Simulation summary

According to GGA-PBEsol, CaCo4As2 in P42/mnm (remark: without LO-TO splitting) has a highest zone-center phonon of 319 cm⁻¹.
According to HSE, the (101) surface of scheelite SrWO4 in I41/a (9.8 Å film) has a calculated smallest direct gap of 6.072 eV.